DFT results

According to transition-state theory on r2SCAN+rVV10, the reaction Si2H6(g) → Si2H5* + H* (dissociative adsorption) at neighbouring atoms of two dimers in one row (bare Ge and bare Ge) on bare silicon (001) wafer surface, 2×1 reconstructed (A = 2.36 nm² per surface cell) (remark: this method missed its lab check on barriers; a state with two lone dangling bonds may have a lower, spin-polarized form) has a log10 of the rate of crossing the barrier in s⁻¹ (from the gas at 1 Torr, per free site, 400 °C) of 1.9, a log10 of the rate of crossing the barrier in s⁻¹ (from the gas at 1 Torr, per free site, 600 °C) of 1.8, a log10 of the rate of crossing the barrier in s⁻¹ (from the gas at 1 Torr, per free site, 800 °C) of 1.9, a log10 of the rate of crossing the barrier in s⁻¹ (from the gas at 1 Torr, per free site, 1000 °C) of 1.9, a log10 of the rate constant of crossing the barrier in s⁻¹ (from the adsorbed state, 400 °C) of 8.3 and a log10 of the rate constant of crossing the barrier in s⁻¹ (from the adsorbed state, 600 °C) of 9.1.

At the optB88-vdW//rev-vdW-DF2 level, AlCl on W(110) (remark: the same calculation in rev-vdW-DF2 missed its lab check on binding energies) shows a harmonic free energy of adsorption at 10 Pa (200 °C) of -1.59 eV, a harmonic free energy of adsorption at 10 Pa (300 °C) of -1.36 eV and a harmonic free energy of adsorption at 10 Pa (400 °C) of -1.13 eV.

At the rev-vdW-DF2 level, the band of the antisymmetric Si-H stretch of SiH2 bonded to two Si (one mode per cell) at the reacting site after the step Si2H6(g) → Si2H5* + H* (at the two atoms of one dimer (bare Si and bare Si)) on clean Si0.25Ge0.75(001)-2×1 (2.5 nm² cell) (remark: the product may have lower forms) shows a harmonic wavenumber of 2119 cm-1.

At the DFT-r2SCAN level, S on Si's site next to interstitial O in diamond cubic Si [Fd-3m] (charge +1, C1 symmetry, local vibrational mode: the highest of 2, an asymmetric Si-O-Si stretch) shows a share of the mode's kinetic energy (on the defect's O) of 0.79, a share of the mode's kinetic energy (on a Si 1.60 Å from the defect's O) of 0.13, a share of the mode's kinetic energy (on a Si 1.64 Å from the defect's O) of 0.07 and an angle of the motion from a ⟨111⟩ direction (for the defect's O) of 3 degrees.

According to LAK on r2SCAN geometries, an In atom (neighbours O at 2.06, 2.09, 2.22, 2.36 and 2.42 Å; nearest metal Zn at 2.93 Å; 2.07 Å from the defect) with the most spin in its sphere at an O vacancy (charge +1; the missing O was bonded to 2 In, 1 Ga and 1 Zn; nearest metals In at 2.1 Å, Zn at 2.2 Å, In at 2.4 Å, Ga at 3.0 Å and Zn at 3.1 Å) in amorphous In-Ga-Zn-O (In:Ga:Zn = 1:3:2) (remark: not checked against measurements; a learned potential made the glass; the isotropic part lacks core polarization; this form is never the stable one in HSE06) has an isotropic ¹¹⁵In hyperfine coupling of 2327 MHz, a principal ¹¹⁵In hyperfine value (smallest in size) of 2267 MHz, a principal ¹¹⁵In hyperfine value (middle in size) of 2271 MHz and a principal ¹¹⁵In hyperfine value (largest in size) of 2442 MHz.

At the PBE0-D3(BJ) level, the gas-phase reaction [InH2(OEt)]2 → 2 InH2(OEt) (remark: not checked against measurements) shows a dissociation enthalpy at 298 K of 201.1 kJ/mol and a reaction entropy at 298 K and 1 bar of 205 J/(mol K).

According to r2SCAN+rVV10, CO2 on fluorinated monoclinic HfO2(-111) with 18.3 F/nm² (adsorbed without dissociation, 0.76/nm²) (remark: not checked against measurements; the surface is metastable, as it has a lower form) has an adsorption energy (negative if bound) of -0.37 eV.

At the detailed balance with unit sticking on r2SCAN+rVV10//rev-vdW-DF2 level, cyclo[CH(CH2CH3)CH2CH2CH2CH2]* on Co(0001) (remark: the same calculation in rev-vdW-DF2 missed its lab check on binding energies) shows a log10 of the desorption rate constant in s⁻¹ (200 °C) of 7.8, a log10 of the desorption rate constant in s⁻¹ (300 °C) of 9.3 and a log10 of the desorption rate constant in s⁻¹ (400 °C) of 10.3.

At the r2SCAN+rVV10 level, a Hf atom (bonded to 4 N, and to 3 Rh of the surface) of intact adsorbed Hf(NMe2)4 on clean Rh(111) (areal coverage of 1.01 per square nanometer) shows a shortest bond length Hf-N of 2.08 Å, a longest bond length Hf-N of 2.14 Å, a shortest bond length Hf-Rh (to the surface) of 2.76 Å, a longest bond length Hf-Rh (to the surface) of 2.82 Å and a height above the adsorbate-free surface's top heavy atom of 2.5 Å.

According to optB88-vdW//rev-vdW-DF2, CCN on Ru(0001) (remark: the same calculation in rev-vdW-DF2 missed its lab check) has a formation energy (against CH4(g), NH3(g) and H2(g)) of 3.41 eV.

According to r2SCAN+rVV10, an isolated slab with 6 metal-atom layers built from bulk P21/c Hf0.5Zr0.5O2 in the (001) orientation (alternating Hf/Zr planes, optimized in-plane lattice constants, areas from the as-cut cell, no adsorbates) (remark: not checked against measurements; the film left that phase as it relaxed, and what it became depends on the search) has a mean cation Bader charge in cation layer 1 (counted from the surface, mean of both faces) of 2.61 e, a mean cation Bader charge in cation layer 2 (counted from the surface, mean of both faces) of 2.64 e and a mean cation Bader charge in cation layer 3 (counted from the surface, mean of both faces) of 2.65 e.

According to r2SCAN+rVV10, the band of the O-H stretch of weakly hydrogen-bonded OH bonded to Ga and Si (one mode per cell) at the reacting site after the step O-H* + GaMe3 → O-GaMe2* + CH4 on α-cristobalite SiO2(101) surface with 4.9 single silanol groups per nm² (in-plane cell area of 1.6 nm²) (remark: such values missed their lab check in r2SCAN+rVV10; the product may have lower forms) has a harmonic wavenumber of 3585 cm-1 and a harmonic wavenumber with D in place of H of 2612 cm-1.

According to r2SCAN+rVV10, rutile TiO2 with 1 La for Ti and 1 interstitial H in 16 formula units (lowest arrangement found, stress-free, space group P1, the ideal rutile cell's axes a ≤ b) (remark: this method missed its lab check; the rutile cell is partly reconstructed; the rutile cell can't hold a distortion that may lower it; the cell is polar, so this may be a frozen ferroelectric's response; undoped rutile TiO2 comes out much too soft) has a soft-mode frequency along a of 111 cm-1, a soft-mode frequency along b of 49 cm-1, a soft-mode frequency along c of 68 cm-1, a soft-mode share of the ionic permittivity along a of 0.18, a soft-mode share of the ionic permittivity along b of 0.30 and a soft-mode share of the ionic permittivity along c of 0.23.

At the RPBE//rev-vdW-DF2 level, MoH2(ad) → MoH(ad) + H(ad) on β-Mo2N(001) (Mo/N-terminated) (remark: this method puts whole depositions too far uphill) shows a reaction energy (each species adsorbed separately) of 0.59 eV.

At the r2SCAN-D4/SMD//B3LYP-D4 with no outer waters level, the aqueous conversion of [Fe(C2H5O7P2)(OH)(H2O)3]⁻ (octahedral, sextet, ligand bound by 2 phosphoryl O, protonated at alcohol O and phosphoryl O) to [Fe(C2H5O7P2)(OH)(H2O)2]⁻ (trigonal bipyramidal, sextet, ligand bound by 2 phosphoryl O, protonated at alcohol O and phosphoryl O) (balanced by liquid water; ligand, in any protonation state: 1-hydroxyethane-1,1-diphosphonate) (remark: not checked against measurements) shows a standard Gibbs energy change at 25 °C of 7.8 kJ/mol.

According to PBE0-D3(BJ)//ωB97X-D3(BJ), the gas-phase ion-pair formation e⁻ + TaF4(NHtBu) → TaF3(NHtBu)⁺ + F⁻ + e⁻ (remark: not checked against measurements) has a thermochemical threshold energy at 0 K of 9.00 eV.

According to DFT-r2SCAN, a vacancy of Ga next to interstitial H in β-Ga2O3 [C2/m] (charge -1, at a 4-fold site of Ga, Cs symmetry, atom: the defect's H, with 1 O as neighbours) has a distance H···O (to the nearest acceptor that the O-H faces) of 2.16 Å, a distance O···O (to the nearest acceptor that the O-H faces) of 2.98 Å and an angle O-H···O (to the nearest acceptor that the O-H faces) of 140 degrees.

At the HSE06 on r2SCAN geometries level, an O atom (bonded to 1 In and 3 Zn; 3.44 Å from the defect) at an O vacancy (charge 0; the missing O was bonded to 2 Ga and 1 Zn; nearest metals Ga at 1.3 Å, Zn at 1.9 Å, Ga at 2.5 Å, Ga at 3.1 Å and Zn at 3.4 Å) in InGaZnO4 (amorphous) (remark: such values missed their lab check; a learned potential made the glass) shows a quadrupole coupling C_Q of ¹⁷O of -2.92 MHz.

According to ωB97X-D3(BJ), gaseous GaH(OH)2⁻ (doublet, anion of: hydridodihydroxogallium) has a Ga-H distance (center to ligand) of 1.623 Å, a shortest Ga-O distance (center to ligand) of 1.875 Å, a longest Ga-O distance (center to ligand) of 1.892 Å, a smallest H-Ga-O angle of 108 degrees, a largest H-Ga-O angle of 114 degrees and a O-Ga-O angle of 104 degrees.

According to rev-vdW-DF2, tmeda adsorbed on Ni-terminated δ-Ni2Si(100) (axes b < a < c) (tmeda: tetramethylethylenediamine) has a zero-point energy change on adsorption of 0.11 eV, a net Bader charge on the adsorbate of 0.13 e, a work function change on adsorption (one adsorbate per 1.05 nm²) of -1.67 eV and a highest harmonic wavenumber of the adsorbate of 3050 cm-1.

At the HSE06 + Boltzmann transport with a constant mean free path level, Mg2Ru5B4 [Pbam] (r2SCAN structure, axes c < a < b) (remark: not checked against measurements) shows a transverse orbital magnetoresistance Δρ/ρ (averaged over three axes, with field times mean free path at 100 T nm) of 2.3 %, a transverse orbital magnetoresistance Δρ/ρ (averaged over three axes, with field times mean free path at 1000 T nm) of 50 %, a longitudinal orbital magnetoresistance Δρ/ρ (averaged over three axes, with field times mean free path at 100 T nm) of 0.76 % and a longitudinal orbital magnetoresistance Δρ/ρ (averaged over three axes, with field times mean free path at 1000 T nm) of 15 %.

At the optB88-vdW//rev-vdW-DF2 level, the reaction Ni(tmeda)Cl2(g) + 2/3 Si3H8(g) → NiSi(s) + tmeda(g) + SiCl2(g) + 8/3 H2(g) (tmeda: tetramethylethylenediamine) (remark: this method missed its lab check, putting depositions too far uphill) shows an electronic reaction energy of -0.58 eV, a reaction free energy with each gas at 1 bar (200 °C) of -2.70 eV, a reaction free energy with each gas at 1 bar (300 °C) of -3.08 eV and a reaction free energy with each gas at 1 bar (400 °C) of -3.47 eV.

According to HISS, a Re atom occupying a Zr lattice site in monoclinic zirconium(IV) oxide [#14] (M_tot = 2 μ_B at q = -1, M_tot = 1 μ_B at q = -2, metastable state at q = -2) (remark: one charge is never the lowest (negative U); a lower electronic state was found; such values missed their lab check) has a relaxation energy (charge -1, from the geometry of charge -2) of 0.93 eV, a Huang Rhys factor (charge -1, from the geometry of charge -2) of 21, an effective phonon energy (charge -1, along the -1/-2 configuration coordinate) of 36 meV, a relaxation energy (charge -2, from the geometry of charge -1) of 0.78 eV, a Huang Rhys factor (charge -2, from the geometry of charge -1) of 19 and an effective phonon energy (charge -2, along the -1/-2 configuration coordinate) of 33 meV.

According to r2SCAN+rVV10, polar orthorhombic (Pca21) Hf0.5Zr0.5O2 with uncompensated vacancies on 1.56% of the O sites (stress-free, one quasi-random Hf16Zr16O63 cell, uniform polarization reversal with oxygen crossing the cation planes, through Pbcm) (remark: this method missed its lab check; real films switch at far lower fields) has an intrinsic coercive field from the path's steepest slope (forward) of 14.8 MV/cm and an intrinsic coercive field from the path's steepest slope (backward) of 14.8 MV/cm.

At the HSE06 on r2SCAN geometries level, an In atom (bonded to 6 O; to 5 O without the defect; 3.03 Å from the defect) at interstitial H (charge -1; as a hydroxyl; nearest metals In at 2.4 Å, In at 2.6 Å, In at 2.6 Å, Ga at 2.7 Å and In at 3.0 Å) in amorphous In-Ga-Zn-O (In:Ga:Zn = 5:1:3) (remark: such values missed their lab check, which had only other elements; a learned potential made the glass; the structure isn't a minimum in HSE06; it may ionize in a larger cell; metals trap two of the electrons, and in HSE06 such forms are almost never as stable as charge +1) shows a quadrupole coupling C_Q of ¹¹⁵In of 363 MHz.

According to transition-state theory on ωB97M-V//r2SCAN+rVV10, the reaction Ge-H* + BCl3 → Ge-Cl* + BHCl2 on H-passivated Ge(100)-2×1 with each dimer atom bonded to one H (lateral cell area 1.28 nm², under 10 Pa of gas) (remark: r2SCAN+rVV10 missed its lab check on sticking probabilities) has a log10 of the net rate per site in s⁻¹, ignoring competing reactions (150 °C) of -3.5, a log10 of the net rate per site in s⁻¹, ignoring competing reactions (250 °C) of -2.8, a log10 of the net rate per site in s⁻¹, ignoring competing reactions (350 °C) of -2.2 and a log10 of the net rate per site in s⁻¹, ignoring competing reactions (450 °C) of -1.8.

At the LAK ΔSCF on r2SCAN geometries level, an In atom (neighbours O at 2.15, 2.16, 2.22, 2.33, 2.38 and 2.63 Å; H at 1.82 Å; nearest metal Ga at 3.12 Å; 1.82 Å from the defect) at an O vacancy holding one H (charge +1; as H on metal; the missing O was bonded to 2 In and 1 Ga; nearest metals In at 2.0 Å, In at 2.1 Å, Ga at 2.8 Å, In at 3.1 Å and Ga at 3.2 Å) in indium gallium oxide (amorphous, 2 In per 1 Ga) (remark: not checked against measurements; a learned potential made the glass; includes a lasting rearrangement of the glass; without the cell's charged background, about 0.2 eV higher per unit of positive charge) shows a core-level In 3d binding-energy shift (relative to its element's mean in the defect-free film) of -0.29 eV.

According to RPBE, the Σ21 (4-21)[11-2] symmetric tilt grain boundary in fcc Ag (remark: not checked against measurements) has a work of separation of 0.98 J/m².

According to DFT-r2SCAN, Al-terminated L12 Al3Sc(100) roughened by 0.5 monolayer of its own atoms on random lattice sites (sample-averaged (N = 2), 134 Å² surface area per cell) (remark: not checked against measurements) has a fraction of reflected electrons that keep their in-plane wavevector of 0.33 and a fraction of electrons reflected into another band of 0.35.

According to transition-state theory on optB88-vdW//r2SCAN+rVV10, the reaction O-H* + HfCl4 → O-HfCl3* + HCl at a full inhibitor layer of (dimethylamino)trimethylsilane (bound by SiMe3(NMe2) + H* → SiC3H9* + C2H7N; 2.7 per nm²), less one molecule per cell, on amorphous Al2O3 surface with an OH density of 7.2 nm⁻² (lateral cell area 1.11 nm², under 10 Pa of gas) (remark: not checked against measurements; one patch of a glass that a learned potential made; the slab has a lower form; with estimated vibrations) has a Arrhenius activation energy of the reaction from the adsorbed state (250 °C) of 0.89 eV, a log10 of the rate constant of the reaction from the adsorbed state in s⁻¹ (250 °C) of 4.6, a log10 of the reverse rate constant in s⁻¹ (250 °C) of 12.0 and a log10 of the reaction probability per collision (250 °C) of 0.0.

At the rev-vdW-DF2//r2SCAN+rVV10 level, the reaction Ga* + 3 F* + 3 Sn(acac)2(g) → Ga(acac)3(g) + 3 SnF(acac)(g) at the added Ga atom (originally bonded to 6 F) on GaF3(01-12) with one added GaF3 unit (2.01 nm² cell) (remark: r2SCAN+rVV10 missed its lab check on which materials etch) shows an overall reaction energy per atom removed of 0.47 eV.

According to r2SCAN+rVV10, the (31-40)-plane 180° domain wall of wz-CdS (IDB* inversion domain boundary, kinks every 3½ unit cells, wall step by motion of these kinks) (remark: not checked against measurements) has a wall energy of 132.2 mJ/m², a barrier for the whole wall to move one step of 46.0 mJ/m², a field that removes the barrier for the whole wall to move at 0 K of 17 MV/cm and a change in polarization across the wall of 105.7 μC/cm².